{"compound": "(101) face of alpha-cristobalite SiO2 carrying 4.9 hydroxyls per square nanometre as single silanols", "system": "N atom (in Br2H2HfN; bonded to 2 H and Hf; accepting an H bond from O) of the adsorbed product of the step O-HfBr3* + NH3 → O-HfBr2(NH2)* + HBr (earlier: HfBr4 binds at O-H and loses Br as HBr), coverage 0.61 per nm²", "method": "r2SCAN ΔSCF on r2SCAN+rVV10 geometries", "remark": "its lab check passed, but had no case like this; the product may have lower forms", "EB(N 1s) (adsorbate-free surface E_vac = 0, calibrated to one experimental line) [eV]": 403.89}
{"compound": "bare (0001) surface of α-Al2O3", "system": "N atom (in C4H12NSi; bonded to 2 C and Si, and to Al of the surface) of reacted SiH3(NEt2) (split into C4H12NSi (on Al and O) and H (on Al)), coverage 0.73 per nm²", "method": "HSE06 ΔSCF on r2SCAN+rVV10 geometries", "remark": "its lab check passed, but had no case like this; other products may be lower", "EB(N 1s) (adsorbate-free surface E_vac = 0, calibrated to one experimental line) [eV]": 404.54}
{"compound": "AlN(10-10) with coadsorbed NH2 and H, one on each first-layer Al and N atom, respectively", "system": "surface N atom (bonded to 3 Al, and to Al of the adsorbate; 1.8 Å below the adsorbate-free surface's top heavy atom) beside the adsorbed product of the step N-H* + AlBr3 → N-AlBr2* + HBr, coverage 1.08 per nm²", "method": "HSE06 ΔSCF on r2SCAN+rVV10 geometries", "remark": "its lab check passed, but had no case like this; the product may have lower forms", "EB(N 1s) (adsorbate-free surface E_vac = 0, calibrated to one experimental line) [eV]": 400.83, "ΔEB(N 1s) relative to the substrate line [eV]": -0.11}
{"compound": "clean Mo(110)", "system": "N atom (bonded to 3 F, and to Mo of the surface) of intact adsorbed NF3, coverage 0.89 per nm²", "method": "PBEsol ΔSCF on r2SCAN+rVV10 geometries", "remark": "its lab check passed, but had no case like this; at best metastable, as a reacted form is lower", "binding energy Eb of the nitrogen 1s level with respect to the Fermi energy after calibration to one experimental line [eV]": 404.63}
{"compound": "pristine TiN (100) facet", "system": "surface N atom (bonded to 5 Ti, and to Ru of the adsorbate; 0.1 Å below the adsorbate-free surface's top heavy atom) beside intact adsorbed (benzene)(1,3-cyclohexadiene)ruthenium, coverage 0.86 per nm²", "method": "RPBE ΔSCF on r2SCAN+rVV10 geometries", "remark": "its lab check passed, but had no case like this; partly dissociated, with a bond stretched by over 18%", "binding energy Eb of the nitrogen 1s level with respect to the Fermi energy after calibration to one experimental line [eV]": 397.41, "ΔEB(N 1s) relative to the substrate line [eV]": 0.19}
{"compound": "β-Si3N4(0001) surface with 6.0 NH2 and 6.0 NH groups per nm²", "system": "surface N atom (bonded to 2 H and N; 0.6 Å below the adsorbate-free surface's top heavy atom) beside reacted XeF2 (split into Xe (with no bond to the surface), F (with no bond to the surface) and F (on Si)), coverage 0.67 per nm²", "method": "PBEsol ΔSCF on r2SCAN+rVV10 geometries", "remark": "its lab check passed, but had no case like this; other products may be lower", "EB(N 1s) (adsorbate-free surface E_vac = 0, calibrated to one experimental line) [eV]": 404.36, "ΔEB(N 1s) relative to the substrate line [eV]": 3.81}
{"compound": "O-precovered Ru(0001) (0.25 ML, hcp sites, 2×2)", "system": "N atom (bonded to 2 C and Si; one of 2 alike) of intact adsorbed SiMe2(NMe2)2, coverage 0.99 per nm²", "method": "r2SCAN ΔSCF on r2SCAN+rVV10 geometries", "remark": "its lab check passed, but had no case like this", "binding energy Eb of the nitrogen 1s level with respect to the Fermi energy after calibration to one experimental line [eV]": 398.41}
{"compound": "hydroxylated (111) surface of bixbyite-type In2O3 with a bridging OH coverage of 3.4 nm⁻²", "system": "N atom (in C9H24HfN3; bonded to 2 C and Hf) of the adsorbed product of the step O-H* + Hf(NEtMe)4 → O-Hf(NEtMe)3* + HNEtMe, coverage 0.56 per nm²", "method": "r2SCAN ΔSCF on r2SCAN+rVV10 geometries", "remark": "its lab check passed, but had no case like this; the product may have lower forms", "EB(N 1s) (adsorbate-free surface E_vac = 0, calibrated to one experimental line) [eV]": 401.30}
{"compound": "amorphous HfO2/amorphous SiO2 stack sandwiched between TiN(001) electrodes with 1.7 additional oxygen atoms/nm²", "system": "N atom (bonded to 1 Al at 2.02 Å, 4 Ti at 2.14 to 2.23 Å and 1 Hf at 2.33 Å; bonded to the added Al; in the electrode's outer plane against the amorphous HfO2) at Al on Ti's site (in the electrode's outer plane against the amorphous HfO2) in a stack", "method": "r2SCAN ΔSCF", "remark": "atoms' shifts narrowly missed their lab check; one small model of the interface", "binding energy of the nitrogen 1s core level from the Fermi energy, calibrated using one experimental line [eV]": 396.92, "EB(N 1s) − mean EB(N 1s, defect-free electrode interior) [eV]": -0.26}
{"compound": "aminated m-HfO2(001) surface with bridging NH2 and bridging OH coverages of 3.8 and 3.8 nm⁻², respectively", "system": "surface N atom (bonded to 3 H and Hf; donating an H bond to O; 0.9 Å above the adsorbate-free surface's top heavy atom) beside reacted acetylacetone (enol) (split into C5H7O2 (on Hf) and H (on N)), coverage 0.95 per nm²", "method": "r2SCAN ΔSCF on r2SCAN+rVV10 geometries", "remark": "its lab check passed, but had no case like this; the surface is metastable, as it has a lower form; other products may be lower", "EB(N 1s) (adsorbate-free surface E_vac = 0, calibrated to one experimental line) [eV]": 405.01}
{"compound": "Si0.5Ge0.5(100)-(2×1) with the dangling bond of every dimer atom saturated by one H", "system": "N atom (in C5H9N2, which has no bond to the surface; bonded to 3 C; one of 2 alike) of reacted 1,3-dimethylimidazol-2-ylidene (turned into C5H9N2 (with H from the slab, with no bond to the surface)), coverage 0.82 per nm²", "method": "r2SCAN ΔSCF on r2SCAN+rVV10 geometries", "remark": "one random arrangement of the alloy; other products may be lower; a charge-transfer final state, so the main line may lie higher", "EB(N 1s) (adsorbate-free surface E_vac = 0, calibrated to one experimental line) [eV]": 404.91}
{"compound": "gaseous aminotrimethylsilane (SiMe3(NH2))", "system": "N atom (bonded to 2 H and Si), isolated molecule", "method": "HSE06 ΔSCF on r2SCAN+rVV10 geometries", "N 1s binding energy (referenced to the vacuum level, calibrated to one measured line) [eV]": 404.09, "N 1s BE shift from N with 3 bonded H neighbors in NH3 vapor [eV]": -1.43}
{"compound": "4H-SiC slab with SiO2-covered polar surfaces", "system": "added N atom (bonded to 3 C at 1.54 to 1.58 Å; 3.2 Å into the 4H-SiC from the interface at the Si face (0001) of 4H-SiC) at a C vacancy with 3 N in place of 3 Si beside it (charge +2; spin moment 1 μB; 3.7 Å into the 4H-SiC from the interface at the Si face (0001) of 4H-SiC) in a stack", "method": "HSE06 ΔSCF", "remark": "atoms' shifts narrowly missed their lab check; one small model of the interface; the mean of any spin-split line; includes a wider rearrangement of the stack; atoms move off their sites", "N 1s BE (vs. 4H-SiC VBM, calibrated to one measured line) [eV]": 398.29}
{"compound": "pristine GaN (10-10) facet", "system": "N atom (in C2H6N; bonded to 2 C, and to 2 Ga of the surface) of the adsorbed product of the step Hf(NMe2)4 → Hf(NMe2)3* + NMe2*, coverage 1.01 per nm²", "method": "r2SCAN ΔSCF on r2SCAN+rVV10 geometries", "remark": "its lab check passed, but had no case like this; the product may have lower forms", "EB(N 1s) (adsorbate-free surface E_vac = 0, calibrated to one experimental line) [eV]": 403.33, "ΔEB(N 1s) relative to the substrate line [eV]": 1.54, "N 1s BE shift from the substrate line (initial-state part only) [eV]": 1.10, "ΔBE_final(N 1s) vs. substrate peak [eV]": 0.44}
{"compound": "bare (001) surface of C54-TiSi2", "system": "N atom (bonded to 2 C and Hf; one of 2 alike) of intact adsorbed Hf(NMe2)4, coverage 0.64 per nm²", "method": "r2SCAN ΔSCF on r2SCAN+rVV10 geometries", "remark": "its lab check passed, but had no case like this; the thin slab distorts; the surface is metastable, as it has a lower form", "binding energy Eb of the nitrogen 1s level with respect to the Fermi energy after calibration to one experimental line [eV]": 398.23}
{"compound": "amorphous InGaZnO4 with 6.9 OH groups/nm²", "system": "N atom (bonded to 2 C and Ti, and to Ga of the surface) of intact adsorbed Ti(NMe2)4, coverage 0.86 per nm²", "method": "PBEsol ΔSCF on r2SCAN+rVV10 geometries", "remark": "its lab check passed, but had no case like this; one small patch, and a learned potential made the glass; the surface is metastable, as it has a lower form", "EB(N 1s) (adsorbate-free surface E_vac = 0, calibrated to one experimental line) [eV]": 403.36}